Simulation summary

| compound | system | functional | remark | oxygen 1s ionisation energy referred to the adsorbate-free surface's vacuum level after calibration against a single measured line [eV] | ΔBE(O 1s) vs. the substrate peak [eV] | initial-state term of ΔE_B(O 1s) relative to the substrate line [eV] | O 1s final-state shift vs. the substrate line [eV] |
|---|---|---|---|---|---|---|---|
| α-cristobalite SiO2(101) surface with 4.9 single silanol groups per nm² | surface O atom (bonded to Si, and to Si of the adsorbate; 0.3 Å below the adsorbate-free surface's top heavy atom) beside the adsorbed product of the step O-H* + SiMe3Cl → O-SiMe3* + HCl, coverage 0.61 per nm² | r2SCAN ΔSCF on r2SCAN+rVV10 geometries | its lab check passed, but had no case like this; the product may have lower forms | 537.41 | -0.56 | -0.42 | -0.14 |